Computed values

| formula | symmetry | system | expt. | functional | remark | result |
|---|---|---|---|---|---|---|
| RuV3O8 | Cmmm | -1.5% uniaxial strain along [001] | - | PBEsol | - | magnetic moment 0.05 μ_B/atom |
| alpha-quartz SiO$_{2}$ | P3$_{2}$21, no. 154 | under biaxial strain of +2% in the (0001) plane | unstrained SiO2 (quartz, P3121): band gap 9.0 eV (approximate) | PBE0@PBE | - | calculated band gap 8.17 eV |
| TiMoCo$_{4}$ | R-3m, no. 166 | - | - | r²SCAN | doubtful | DOS near E$_{F}$ (about ±0.4 eV) 1.109 states/eV per atom; spin polarisation in the vicinity of the Fermi level -25.65 %; maximum local spin moment 1.748 Bohr magnetons |
| lithium niobite (LiNbO$_{2}$) | - | under biaxial strain of +1% in the (0001) plane | - | MACE-MPA-0 (machine-learned potential) | - | lowest zone-centre optic mode frequency (negative when imaginary) 61.41 cm-1 |
| HfSe2 | Pa-3 | - | - | LDA | - | bulk modulus K 104 GPa |
| TaMoTe$_{4}$ | Pm, no. 6 | - | - | vdW-DF-cx | - | E$_{form}$ -0.27 eV per atom |
| TiN | - | shear strain of +5.4% between the [110] and [001] directions | - | PBE | without LO-TO splitting | highest Γ-point phonon frequency 512 cm-1 |
| Cd$_{2}$NF | R-3m, no. 166 | +1.5% [0001] uniaxial strain | - | r²SCAN | - | DOS near E$_{F}$ (about ±0.2 eV) 0.129 states/eV per atom |
| BaNd2Mn2O7 | I4/mmm | - | - | PBE+U | - | volume 13.4 A^3/atom |
| V$_{3}$GaSn | Pnma, no. 62 | - | - | PBE | - | lattice constant a 7.392 angstrom; unit cell dimension b 5.432 angstrom; lattice constant c 8.452 angstrom |
| Ge$_{7}$C | Cm, no. 8 | - | - | PBEsol | - | average nearest-neighbor distance at the 4-coordinate C site 2.132 angstrom |
| hcp Ni | P63/mmc | - | Ni (fcc, Fm-3m): bulk modulus 180 GPa | PBE | - | bulk modulus K 196 GPa |
| Pt2Ge | P63/mmc | - | - | SCAN | - | DOS near E$_{F}$ (about ±0.2 eV) 0.477 states/eV per atom |
| MgZnO$_{2}$ | P-4m2, no. 115 | - | - | PBEsol | - | lattice constant a 3.252 angstrom; lattice constant c 4.482 angstrom; D$_{calc}$ 4.264 g/cm³; mean NN distance 1.971 angstrom; minimum first-shell distance around Mg 1.967 angstrom; maximum distance from Mg to its first-shell neighbors 1.967 angstrom |
| CdTiO2Se | P4/mmm | - | - | PBEsol | - | DOS near E$_{F}$ (about ±0.2 eV) 0.155 states/eV per atom |
| Ge$_{3}$Sn | P-3m1, no. 164 | under biaxial strain of -0.8% in the (0001) plane | - | PBEsol | - | (0001) out-of-plane strain 0.298 % |
| WMo | Cmme, no. 67 | - | - | PW91 | - | DOS near E$_{F}$ (about ±0.2 eV) 0.555 states/eV per atom; ⟨v$_{F}$⟩ 7.242 10⁵ m/s |
| Sr$_{2}$PbTi$_{3}$O$_{9}$ | P4/mmm, no. 123 | under biaxial strain of -1% in the (001) plane | - | PBE | doubtful | m$_{e}$* 0.62 m_0 |
| Fe$_{3}$Zn | Pm-3m, no. 221 | at the lattice parameters of Fe$_{3}$Ag | - | PBEsol | - | mean NN distance 2.612 angstrom; average nearest-neighbor distance at the 12-coordinate Zn site 2.612 angstrom |
| TaNb$_{2}$N$_{3}$ | Immm, no. 71 | under an applied pressure of 6 GPa | - | r²SCAN | - | DOS near E$_{F}$ (about ±0.2 eV) 0.431 states/eV per atom |
| Cu2InGaO4 | P-3m1 | +4.5% shear strain between [11-20] and [1-100] | - | PBEsol | - | calculated E$_{g}$^dir 0.960 eV |
| CsRbAgInF$_{6}$ | F-43m, no. 216 | - | - | PET-MAD-S 1.6 (machine-learned potential) | - | Hill-averaged shear modulus G$_{H}$ 14.60 GPa; Young's modulus E in the Hill approximation 39.71 GPa; C$_{11}$ 73.39 GPa; C$_{12}$ 34.33 GPa; C$_{44}$ 12.00 GPa |
| Ge2Si | C2/m | +1% biaxial strain in the (001) plane | - | AM05 | without LO-TO splitting | highest Γ-point phonon frequency 449 cm-1 |
| In$_{4}$NPAs$_{2}$ | R3m, no. 160 | - | - | LDA | doubtful: it includes the strain energy of another functional's geometry | E$_{form}$ -0.09 eV per atom |